* NiFe2Se4 in C2/m, -0.75% biaxial strain in the (001) plane: DFT (PBEsol) electronic DOS in a window of about ±0.2 eV centered on the Fermi energy 0.769 states/eV per atom, spin polarization around the Fermi energy 5.19 %, largest single-site spin moment (m_max) 0.702 μB, strain energy E_s 1.048 meV atom⁻¹, mean biaxial stress (tension positive) -1.478 GPa
* tetragonal Sn4Te5Zn in I4: DFT (PBEsol) electronic DOS in a window of about ±0.2 eV centered on the Fermi energy 0.146 states/eV per atom
* NbSnPtS6 in P3m1: TASK electronic DOS in a window of about ±0.2 eV centered on the Fermi energy 0.247 states/eV per atom
* Ti3Ta2NbGe4 in Amm2: DFT (PBEsol) electronic DOS in a window of about ±0.2 eV centered on the Fermi energy 0.356 states/eV per atom
* tetragonal AgNi4SbSn2 in I4/mmm, fixed Ni4InSn2Sb cell: HISS (remark: doubtful: the k-mesh, or the interpolation on it, may be too coarse) electronic DOS in a window of about ±0.2 eV centered on the Fermi energy 0.363 states/eV per atom
* tetragonal AsBiLa2 in P4/mmm, fixed Y2AsBi cell: DFT (PBEsol) electronic DOS in a window of about ±0.2 eV centered on the Fermi energy 0.138 states/eV per atom, Hill-averaged shear modulus G_H 43.13 GPa, aggregate Young's modulus Y (VRH) 114.9 GPa, elastic modulus C11 173.6 GPa, elastic modulus C12 140.2 GPa, elastic modulus C13 27.97 GPa
* Cr2Hf2C3 in R3m, +2% biaxial strain in the (10-10) plane: DFT (r2SCAN) (remark: doubtful: the average over energy may be far from the value at the Fermi level itself, and can even change the other way) electronic DOS in a window of about ±0.2 eV centered on the Fermi energy 0.259 states/eV per atom
* cubic perovskite SrNbO3 in Pm-3m, -0.8% biaxial strain in the (111) plane: TM electronic DOS in a window of about ±0.2 eV centered on the Fermi energy 0.244 states/eV per atom, strain energy E_s 1.475 meV atom⁻¹, mean biaxial stress (tension positive) -2.041 GPa